DFT results

compound  symmetry  theory  result
SiP₂O₆F₂  P-3  HSE06+BSE  binding energy of the lowest Q = 0 exciton 1.411 eV; index of refraction n at a wavelength of 589 nm accounting for electron-hole attraction 1.605
Mg2SnSe4  Cmc21  DFT-PBEsol  atomic volume 23 Å^3/atom